Crystal, Space group, Case, Functional, Ionization energy [eV]
Sn5S6, C2/m, "(010) surface, 11.2 Å film", r²SCAN+rVV10, 5.06